* Co$_{6}$AsP in C2, No. 5, -1% (010) biaxial strain: DFT-PBEsol volume 10.8 Å³/atom
* Bi2RuFeO6 in R3, +3% uniaxial strain along [0001]: SevenNet-l3i5 (machine-learned potential) energy relative to the unstrained cell 2.241 meV/atom, uniaxial stress, positive in tension 1.891 GPa